First-principles data

Compound; Symmetry; Functional; Result
orthorhombic K2NaAlAs2; #72; r²SCAN+rVV10; volume per atom 26.6 Å³ per atom
tetragonal InVO4 (indium vanadate); #141; HSE06 hybrid DFT; calculated bandgap 4.16 eV